DFT results

MACE-MPA-0 (machine-learned potential) gives RuAl2 in I4/mmm, no. 139 a lowest optical phonon at the zone centre (negative if imaginary) of 228.5 cm⁻¹. PBEsol predicts that K3EuBi2S6 in C2/m, no. 12 has a lowest optical phonon at the zone centre (negative if imaginary) of 54.89 cm⁻¹. r2SCAN+D3(BJ)-ATM predicts that Zn2GeSiN4 in I-4, no. 82 has a lowest optical phonon at the zone centre (negative if imaginary) of 178.7 cm⁻¹, a mean electronic relative permittivity of 5.153, a long-wavelength refractive index (mean over directions) of 2.270 and a birefringence (extraordinary less ordinary index) of -0.009. PBEsol gives MgLa2GeO6 in R-3 (+1% uniaxial strain along [11-20]) (remark: doubtful: the cells may differ in a second way, such as a distortion that only some of them made, so their differences needn't come from the stated change) a lowest optical phonon at the zone centre (negative if imaginary) of 74.90 cm⁻¹. LDA gives GeSe2 in I4/mcm, no. 140 (lattice parameters set to PbSe2 values) (remark: doubtful: differences from other cells or methods may come from unequal k-meshes, smearings or other settings) a lowest optical phonon at the zone centre (negative if imaginary) of -104.5 cm⁻¹. HSE06 gives Ba2LaRuO6 in R-3 (-2% uniaxial strain along [11-20]) (remark: not the ground state) a lowest optical phonon at the zone centre (negative if imaginary) of 55.11 cm⁻¹. PET-OMAD-S (machine-learned potential) predicts that zeta′-Au5Sn (at a pressure of 5 GPa) has a lowest optical phonon at the zone centre (negative if imaginary) of 46.14 cm⁻¹. PBEsol predicts that SnGeSe4 in Cmmm, no. 65 has a lowest optical phonon at the zone centre (negative if imaginary) of -77.02 cm⁻¹. HSE06 predicts that La2Mn2O3Te2 in I4/mmm, no. 139 ((100)-plane biaxial strain: -0.8%) has a lowest optical phonon at the zone centre (negative if imaginary) of 63.22 cm⁻¹. HSE06 gives CuVO3 in Cmcm, no. 63 a lowest optical phonon at the zone centre (negative if imaginary) of -72.51 cm⁻¹. PBEsol predicts that K2Te in Cmcm, no. 63 has a lowest optical phonon at the zone centre (negative if imaginary) of -61.46 cm⁻¹. PET-MAD-S 1.6 (machine-learned potential) gives KC2S2 in I4/mmm a lowest optical phonon at the zone centre (negative if imaginary) of 70.86 cm⁻¹. PBEsol predicts that Ta2Nb2CN in Pm, no. 6 has a lowest optical phonon at the zone centre (negative if imaginary) of 133.5 cm⁻¹, an electron-phonon coupling constant λ of 0.406 and an electrons' mean free path at 300 K of 7.235 nm. PET-OMat-S (machine-learned potential) gives In2Ga2N3Sb in R3m, no. 160 (at a pressure of 4 GPa) a lowest optical phonon at the zone centre (negative if imaginary) of 30.59 cm⁻¹. r2SCAN predicts that Al2NP in Pmn21, no. 31 ((001)-plane biaxial strain: -2%) has a lowest optical phonon at the zone centre (negative if imaginary) of 105.8 cm⁻¹, a mean lattice thermal conductivity at 300 K of 42.28 W/(m K) and a mean lattice thermal conductivity at 300 K with a single isotope of each element of 42.29 W/(m K). optB88-vdW predicts that hcp Ir in P63/mmc, no. 194 ((11-20)-plane biaxial strain: +3.6%) has a lowest optical phonon at the zone centre (negative if imaginary) of 91.37 cm⁻¹. PBEsol predicts that Ca2Y6Ga3Si in I4mm, no. 107 has a lowest optical phonon at the zone centre (negative if imaginary) of 52.81 cm⁻¹. r2SCAN predicts that Ba3In2O6 in I4/mmm, no. 139 (+1% uniaxial deformation along [110]) has a lowest optical phonon at the zone centre (negative if imaginary) of 57.44 cm⁻¹, a mean electronic relative permittivity of 4.262 and a long-wavelength refractive index (mean over directions) of 2.064. PBEsol predicts that delta′-NbN in P63/mmc (+0.8% uniaxial strain along [0001]) has a lowest optical phonon at the zone centre (negative if imaginary) of 178.7 cm⁻¹, a resistivity from phonons at 300 K (in the basal plane) of 16.83 μΩ cm, a resistivity from phonons at 300 K (along c) of 13.47 μΩ cm, an electron-phonon coupling constant λ of 0.183 and an electrons' mean free path at 300 K of 15.33 nm. Measurements on unstrained NbN (phase not stated) find a resistivity of 60 μΩ cm (300 K, nitrided powder), a resistivity of 78 μΩ cm and an electron–phonon coupling constant of 0.95 (femtosecond pump-probe reflectivity). PBEsol gives Ti3Mo3Ge2Si in P-62m (-1% uniaxial strain along [0001]) a lowest optical phonon at the zone centre (negative if imaginary) of 131.4 cm⁻¹. HSE06 gives hexagonal InFeO3 (at a pressure of 9 GPa) (remark: not the ground state) a lowest optical phonon at the zone centre (negative if imaginary) of 81.83 cm⁻¹. PBEsol gives BaBe2Sb2 in I4/mmm, no. 139 a lowest optical phonon at the zone centre (negative if imaginary) of 25.12 cm⁻¹. rVV10 predicts that PtNiSe4 in P2/m has a lowest optical phonon at the zone centre (negative if imaginary) of 97.18 cm⁻¹. LDA predicts that omega-phase Zr has a lowest optical phonon at the zone centre (negative if imaginary) of 60.90 cm⁻¹.